Simulation summary

Task: estimate the PBEsol result for a neutral Sr interstitial in SrMnNiGe2 (I-4m2, no. 119) (25-atom host supercell).
Answer: density of states within about 0.4 eV of the Fermi level 0.602 states/eV per atom, spin polarisation near the Fermi level -15.70 %, net spin moment of the cell 12.55 μB and largest spin moment on one atom 2.684 μB

Task: estimate the HSE12s result for a neutral vacancy on the Sb sublattice (site 3 of 3) in Pt2SnSb3 (Pm, no. 6) (24-atom host supercell).
Answer: density of states within about 0.4 eV of the Fermi level 0.323 states/eV per atom

Task: estimate the PBEsol result for substitutional Ta on the Ti site in HfTiMoSi6 (P2, no. 3) (substituted fraction x = 1/4).
Answer: density of states within about 0.4 eV of the Fermi level 0.286 states/eV per atom

Task: estimate the r2SCAN+rVV10 result for C15 NbCo2 (Fd-3m).
Answer: density of states within about 0.4 eV of the Fermi level 1.432 states/eV per atom

Task: estimate the HSE06 result for substitutional W on the Hf site in HfTi4C5 (R-3m, no. 166) (substituted fraction x = 1/4).
Answer: density of states within about 0.4 eV of the Fermi level 0.128 states/eV per atom

Task: estimate the HSE06 result for Hf7TiIr4 (Cm) (far pair).
Answer: density of states within about 0.4 eV of the Fermi level 0.274 states/eV per atom

Q: What does PBEsol give for substitutional Ga on the Si site in U4Re7Si6 (Im-3m, no. 229) (substituted fraction x = 1/12)?
A: The density of states within about 0.4 eV of the Fermi level is 0.899 states/eV per atom.

Task: estimate the HSE06 result for substitutional Ti on the Sc site in ScPtGa (Pnma, no. 62) (substituted fraction x = 1/8).
Answer: density of states within about 0.4 eV of the Fermi level 0.330 states/eV per atom

Q: What does HSE06 give for Hf substituting for Ta (next to 5 Pd and 9 Ta) in Ta5Pd2 (I4/mmm) (1 in 25)?
A: The density of states within about 0.4 eV of the Fermi level is 0.679 states/eV per atom.

Task: estimate the OFR2 result for Ta2Ru3 (I4/mmm, no. 139).
Answer: density of states within about 0.4 eV of the Fermi level 0.675 states/eV per atom

Q: What does r2SCAN give for a neutral In-on-Hf antisite (site 4 of 5) in MgHf12In3 (P4/mmm) (32-atom cell)?
A: The density of states within about 0.4 eV of the Fermi level is 0.801 states/eV per atom.

Q: What does r2SCAN+rVV10 give for Ge substituting for Al in NbCo3Ni3Al (Amm2) (1 in 4)?
A: The density of states within about 0.4 eV of the Fermi level is 0.701 states/eV per atom, the spin polarisation near the Fermi level is -42.65 %, the net spin moment of the cell is 15.1 μB and the largest spin moment on one atom is 1.422 μB.

Q: What does TM give for ScVF6 (Fm-3m, no. 225) (remark: doubtful: the cells may be in different spin or electronic states, so their differences needn't come from the stated change)?
A: The density of states within about 0.4 eV of the Fermi level is 0.497 states/eV per atom.

Task: estimate the PBEsol result for a neutral Ru-on-Ge antisite (8-fold site) in Ru3PtNi3Ge4 (P3m1, no. 156) (33-atom host supercell).
Answer: density of states within about 0.4 eV of the Fermi level 0.780 states/eV per atom

Task: estimate the r2SCAN result for Mn2Fe2PdNi (Amm2, no. 38).
Answer: density of states within about 0.4 eV of the Fermi level 0.850 states/eV per atom, spin polarisation near the Fermi level -40.72 % and largest spin moment on one atom 3.427 μB

Q: What does r2SCAN give for substitutional Cu on the Au site in SrMgAu2Ge2 (C2/m, no. 12) (substituted fraction x = 1/8)?
A: The density of states within about 0.4 eV of the Fermi level is 0.380 states/eV per atom.